DFT results

revPBE predicts that orthorhombic FeNiB2(0 1 0) surface (Pmn2_1) (15.3-Å-thick slab) (remark: doubtful) has an E_vac − E_F of 4.03 eV.

GGA-PBE predicts that the (10-10) surface of HfNb2Zr3C3N3 (P31m) (4.8 Å film) has an E_vac − E_F of 3.51 eV.